| Crystal | Case | Method | Tilt of the defect Si atom's oscillation direction away from the c-axis [degrees] |
|---|---|---|---|
| wurtzite GaN | defect pair of a native N interstitial and Ga-site Si (N(i)–Si(Ga)), charge +1, Cs symmetry, local vibrational mode: the 9th highest of 11, in a phonon gap | DFT (r2SCAN) | 67 |